Task: estimate the r²SCAN on r²SCAN+rVV10 geometries result for a free-standing (0001) film of 7 cation layers cut from wurtzite (P63mc) ZnO (2×2 cell, with 2 × (OH⁻ added on the positive face and H⁺ added on the negative face), doped with 1 Ca for Zn per 36 Å² cell, dopants in the outermost cation layer at the polarization's positive face) (remark: the same calculation in r2SCAN+rVV10 missed its lab check).
Answer: segregation energy of calcium relative to the middle of the film, negative if favourable -1.234 eV per Ca